| Crystal | Space group | System | Method | Remark | Result | experiment |
|---|---|---|---|---|---|---|
| Li7USe6 | R3 | - | DFT-r2SCAN | - | sizes of spin moments (with spin-orbit coupling, U) 1.20 μB | - |
| RbLi2InCl6 | R-3 | - | r2SCAN+rVV10 | - | electrons per atom (filled shells, Rb 4p) 6.0; band centre from the valence band top (filled shells, Rb 4p) -8.38 eV; electrons per atom (filled shells, In 5s) 0.8; band centre from the valence band top (filled shells, In 5s) -5.56 eV; electrons per atom (filled shells, In 5p) 1.4; electrons per atom (filled shells, Cl 3p) 5.6 | - |
| C8H4Br3N | P2_1/c | - | r2SCAN+rVV10 shifted to the HSE06 gap | - | refractive index at 589 nm (at 20° from c) 1.75; refractive index at 589 nm (along b) 1.93; refractive index at 589 nm (at 18° from a) 2.22 | - |
| DyFeGe2O7 | C2/m | - | r2SCAN+U | - | distance to the next valence band of its spin 0.00 eV | - |
| Ca2TiNbN4 | P2/m | - | DFT-r2SCAN | - | mean Bader charge (Ca) 1.38 e; mean Bader charge (Ti) 2.00 e; mean Bader charge (Nb) 2.27 e; mean Bader charge (N) -1.76 e | - |
| ScRu3Ga4 | Pmma | - | DFT-r2SCAN | - | nearest neighbours (Ru–Ga) 2.56 Å; nearest neighbours (Sc–Ga) 2.76 Å | - |
| Ca2SbS | R-3m | - | r2SCAN+rVV10 | - | states at the Fermi level per eV per atom of its element (Ca 3d) 0.15; states at the Fermi level per eV per atom of its element (Sb 5s) 0.006; states at the Fermi level per eV per atom of its element (Sb 5p) 1.13; states at the Fermi level per eV per atom of its element (S 3p) 0.009 | - |
| Rb3RuH7 | Fmm2 | - | DFT-r2SCAN | - | electrons per atom (filled shells, Rb 4p) 6.0; band centre from the valence band top (filled shells, Rb 4p) -11.34 eV; electrons per atom (filled shells, Ru 4d) 7.5; band centre from the valence band top (filled shells, Ru 4d) -1.58 eV; electrons per atom (filled shells, H 1s) 1.3; band centre from the valence band top (filled shells, H 1s) -2.78 eV | - |
| RbLi6NbO6 | R-3m | - | DFT-r2SCAN | - | quadrupole coupling size (Li) 0.228 MHz; highest NQR line (Li) 0.116 MHz; field gradient Vzz (Nb) 5.03 ×10²¹ V/m²; field gradient's asymmetry (Nb) 0.00; quadrupole coupling size (Nb) 38.9 MHz; highest NQR line (Nb) 6.49 MHz | - |
| YScCo2Ga | Imm2 | - | DFT-r2SCAN | - | volume 17.1 Å³ per atom | - |
| SrSe | P6_3/mmc | - | r2SCAN+rVV10 | - | energy above hull 96 meV/atom; cohesive energy 4.62 eV/atom; density 4.49 g/cm³ | SrSe (Fm-3m): cohesive energy = 191 kcal/mol (298 K); SrSe (phase not stated): density = 4.54 g/cm³ (cubic) |
| BaSn4Te5 | Immm | - | r2SCAN+rVV10 | - | energy above hull 51 meV/atom; cohesive energy 3.46 eV/atom; density 6.07 g/cm³; formation energy with spin-orbit coupling -0.587 eV/atom | - |
| Nb2Pd9Cu | P4/mmm | - | DFT-r2SCAN | - | width of hyperbolic range 0.00 eV; mean interband ε2 from 800 to 2500 nm 39 | - |
| YPd2GeSi | I4mm | - | DFT-r2SCAN | - | colour CIELAB (L*) 75; colour CIELAB (a*) 5; colour CIELAB (b*) 11; colour CIELAB (C*) 12 | - |
| P2Te4O13 | P21/c | - | DFT-HSE06 | - | calculated band gap 4.51 eV | - |
| CuCoTe4 | C2/m | - | DFT-r2SCAN | - | width of hyperbolic range 0.00 eV; mean interband ε2 from 800 to 2500 nm 41 | - |
| Cu2HgSnTe2Se2 | Fmm2 | - | r2SCAN+rVV10 | - | states at the Fermi level per eV per atom of its element (Cu 3d) 0.047; states at the Fermi level per eV per atom of its element (Hg 5d) 0.004; states at the Fermi level per eV per atom of its element (Sn 5s) 0.008; states at the Fermi level per eV per atom of its element (Sn 5p) 0.005; states at the Fermi level per eV per atom of its element (Te 5s) 0.00; states at the Fermi level per eV per atom of its element (Te 5p) 0.063 | - |
| Sr2Ni3IrSn4 | P-4m2 | - | DFT-r2SCAN | - | resistivity times mean free path along worst axis 37.2 ×10⁻¹⁶ Ω m²; spin polarisation of current 10 % | - |
| BiScSbO6 | P-31c | - | DFT-r2SCAN | - | electrons per atom (filled shells, Sb 5s) 0.7; band centre from the Fermi level (filled shells, Sb 5s) -8.27 eV; electrons per atom (filled shells, Sb 5p) 1.0; band centre from the Fermi level (filled shells, Sb 5p) -5.03 eV; electrons per atom (filled shells, O 2p) 5.0; band centre from the Fermi level (filled shells, O 2p) -2.89 eV | - |
| Fe6NiRh5 | Immm | - | DFT-r2SCAN | - | calculated band gap 0.00 eV | - |
| Sr2Ir4ZnSb3 | P-4m2 | recoil-free γ-ray resonance absorption by iridium-193 | DFT-r2SCAN | - | mean isomer shift against Ir metal -0.48 mm/s | - |
| Ba6Ag16N | Im-3m | - | DFT-r2SCAN | - | interband ε2 (3 eV) 5.4; interband ε2 (5 eV) 5.5 | - |
| Rh(O2)F4 | P-1 | - | r2SCAN+rVV10 shifted to the HSE06 gap | - | calculated onset above band gap 0.05 eV; onset of direct absorption at 10 per μm 0.75 eV; direct absorption at 589 nm 1.5 per μm; efficiency of an ideal solar cell 0.5 μm thick by direct absorption 16.9 % | - |
| La2Zn12Al5 | R-3m | - | DFT-r2SCAN | - | colour CIELAB (L*) 87; colour CIELAB (a*) -1; colour CIELAB (b*) 1; colour CIELAB (C*) 1 | - |
| Ag2PbNpCl8 | P-1 | - | r2SCAN+U | - | formation energy -1.40 eV per atom | - |
| Y3CuGa2Al3 | P-62m | - | DFT-r2SCAN | - | formation energy -0.67 eV per atom | - |
| RhS2 | Pnma | - | DFT-HSE06 | - | calculated band gap 0.99 eV | - |
| MgAgAu4Zn2 | R-3m | - | DFT-r2SCAN | - | electrons per atom (filled shells, Ag 4d) 9.9; band centre from the Fermi level (filled shells, Ag 4d) -4.85 eV; electrons per atom (filled shells, Au 5d) 9.8; band centre from the Fermi level (filled shells, Au 5d) -4.90 eV; electrons per atom (filled shells, Zn 3d) 10; band centre from the Fermi level (filled shells, Zn 3d) -7.75 eV | - |
| TiMo2Si6 | C222 | - | DFT-r2SCAN | - | mean Bader basin volume (Ti) 9.3 Å³; mean Bader basin volume (Mo) 14.6 Å³; mean Bader basin volume (Si) 13.8 Å³ | - |
| HoAu3Al7 | R-3c | - | DFT-r2SCAN | metallic, and in good metals electrons carry most of the heat | electronic thermal conductivity by Wiedemann Franz at 300 K 41 W/(m K); bulk over shear modulus 1.65; longitudinal sound speed 5.08 km/s; transverse sound speed 2.94 km/s; mean sound speed 3.27 km/s; Debye temperature 373 K; minimum lattice thermal conductivity 0.90 W/(m K) | - |
| GaMoO4F | P4/nmm | - | DFT-r2SCAN | - | electron density of states mass 3.1 m_e; effective density of conduction states at 300 K 1.4e+20 per cm³; distance to the next conduction band 0.50 eV; hole mass 2.4 m_e; hole density of states mass 2.4 m_e; effective density of valence states at 300 K 9.3e+19 per cm³ | - |
| CaAg(SeO4)2 | C2/m | - | DFT-r2SCAN | - | formation energy -1.12 eV per atom | - |